First-principles data

1. CaN2 [I4/mmm, No. 139]: r²SCAN phonon-limited basal-plane resistivity at 300 K 19.74 μΩ·cm, e-ph resistivity at 300 K (I ∥ c) 10.86 μΩ·cm, λe-ph 0.431, mean free path of electrons at 300 K 7.500 nm
2. LiCa2SrN [P4/mmm, No. 123], lattice parameters set to SrCa2AgN values: r²SCAN phonon-limited basal-plane resistivity at 300 K 21.49 μΩ·cm, e-ph resistivity at 300 K (I ∥ c) 18.85 μΩ·cm, λe-ph 0.217, mean free path of electrons at 300 K 8.780 nm
3. Al3NiMg2 [P63/mmc, No. 194]: r²SCAN phonon-limited basal-plane resistivity at 300 K 9.950 μΩ·cm, e-ph resistivity at 300 K (I ∥ c) 13.10 μΩ·cm, λe-ph 0.295, mean free path of electrons at 300 K 14.45 nm
4. CuAu2 [I4/mmm, No. 139]: GGA-PBEsol phonon-limited basal-plane resistivity at 300 K 3.125 μΩ·cm, e-ph resistivity at 300 K (I ∥ c) 3.281 μΩ·cm, λe-ph 0.185, mean free path of electrons at 300 K 29.55 nm
5. PdAg [P3m1, No. 156]: r²SCAN phonon-limited basal-plane resistivity at 300 K 5.601 μΩ·cm, e-ph resistivity at 300 K (I ∥ c) 5.798 μΩ·cm, λe-ph 0.172, mean free path of electrons at 300 K 22.16 nm
6. LaIrIn5 [P4/mmm]: r²SCAN phonon-limited basal-plane resistivity at 300 K 13.51 μΩ·cm, e-ph resistivity at 300 K (I ∥ c) 20.54 μΩ·cm, λe-ph 0.289, mean free path of electrons at 300 K 12.30 nm
7. SnAuTi4C2 [P-6m2, No. 187]: r²SCAN phonon-limited basal-plane resistivity at 300 K 38.58 μΩ·cm, e-ph resistivity at 300 K (I ∥ c) 108.3 μΩ·cm, mean free path of electrons at 300 K 4.699 nm
8. ZrNiP [P63/mmc]: GGA-PBEsol phonon-limited basal-plane resistivity at 300 K 41.11 μΩ·cm, e-ph resistivity at 300 K (I ∥ c) 31.66 μΩ·cm, λe-ph 0.551, mean free path of electrons at 300 K 3.581 nm